| crystal | case | method | remark | result |
|---|---|---|---|---|
| unsupported 8-cation-layer HfO2 (011) slab cleaved from the monoclinic P21/c phase | 3 O replaced by NH on each surface per 37 Å² cell | r2SCAN+rVV10 | not checked against measurements; sensitive to the arrangement of H | magnitude of the vacuum-level offset between the two faces 0.01 eV; IE shift vs. bare film (from bulk Ev, avg. of both faces) -0.75 eV |
| amorphous oxide of In and Ga in the atomic ratio 1:1 | O atom (bonded to 3 Ga; 3.22 Å from the defect) at an O vacancy (charge 0; the missing O was bonded to 2 In and 1 Ga; nearest metals In at 1.8 Å, In at 2.3 Å, Ga at 3.0 Å, Ga at 3.1 Å and Ga at 3.3 Å) | HSE06 on r2SCAN geometries | such values missed their lab check; a learned potential made the glass | electric quadrupole coupling constant C_Q of the O-17 nucleus 6.58 MHz |